DFT results

At the HSE06 level, Na₆Ba₁₀W₅O₂₈ [#82] shows a calculated E_gap of 4.04 eV.

At the r²SCANh level, LiLuW2O8 [C2] shows a calculated E_gap of 5.03 eV.

At the r2SCAN level, KLi2NbO4 [P21/m] shows a calculated E_gap of 4.82 eV.

At the HSE06 level, TlRh2SbO6 [R-3] shows a calculated E_gap of 3.56 eV.

According to GW (G0W0@r²SCAN), phenakite-type LiAlGeO₄ (start: r²SCAN) has a calculated E_gap of 7.45 eV.

According to HSE06, AgHg₂Xe₂I₅ [#1] has a calculated E_gap of 2.38 eV.

At the HSE06 level, K₃SiCl₆ [#2] shows a calculated E_gap of 5.30 eV.

At the HSE06 level, LaMg3Sb3 [R3m] shows a calculated E_gap of 0.68 eV.